ordered CdTe₀.₂₅Se₀.₇₅ (Pmm2) was studied in r²SCAN+rVV10, where its net spin moment equals 0.00 μ_B/atom.